Simulation summary

1. Be3HgZn2Te6 (#8): HSE06 harmonic average of the effective mass of holes over crystal directions 0.439 m₀
2. PtGaGe (F-43m), neutral Ge-on-Pt antisite, 24-atom cell, from the pure elements: r2SCAN+D3(BJ)-ATM+SOC (remark: doubtful) formation enthalpy 2.2 eV